At the GGA-PBEsol level, Y4CSe2 [Cmmm] shows a theoretical band gap of 0.00 eV.
At the N12-SX level, the (112̄0) Cd₂Zn₂S₃Te surface [R3m, rhombohedral] (d_slab = 6.1 Å) shows a theoretical band gap of 2.75 eV.
According to HSE, a (001) slab of yttrium disulfide (YS₂) [P2₁/c, monoclinic] (d_slab = 3.9 Å) has a theoretical band gap of 3.59 eV.
According to LDA+U, a (0001) slab of plutonium(III) chloride (PuCl₃) [P6₃/m, hexagonal] (d_slab = 4.2 Å) (remark: doubtful) has a theoretical band gap of 0.00 eV.
At the HSE06+D3(BJ) level, Ti₂S₂SeTe [Pm, monoclinic] shows a theoretical band gap of 0.00 eV.
According to HSE, the (010) surface of Al2Si2O7 [C2/m] (12.2 Å film) has a theoretical band gap of 6.34 eV.
According to HSE, the (112̄0) CsKZn₂As₂ surface [P3̄m1, trigonal] (d_slab = 10.5 Å) has a theoretical band gap of 1.56 eV.
According to EV93, the (110) surface of BaSrMgIn [F-43m] (8.8 Å film) has a theoretical band gap of 0.00 eV.
At the DFT-LDA level, Pt₂Ag₇ [P6̄2m, hexagonal] shows a theoretical band gap of 0.00 eV.
According to HSE12s, the (112̄0) CsRbHCl surface [R3m, rhombohedral] (d_slab = 6.8 Å) has a theoretical band gap of 3.29 eV.
At the GGA-PBEsol level, Pt₂Pd₄In [C2/m, monoclinic] shows a theoretical band gap of 0.00 eV.
According to HSE, CaMnF6 [Fm-3m] has a theoretical band gap of 5.44 eV.